Calculated properties

tetragonal Al2CuV(101) in P4/mmm, no. 123; r2SCAN+rVV10; work function 4.3 eV
hexagonal Hf2AcN3(0001) in P6_3/mmc, no. 194; RPBE; adsorption energy of whole N2 in RPBE -0.54 eV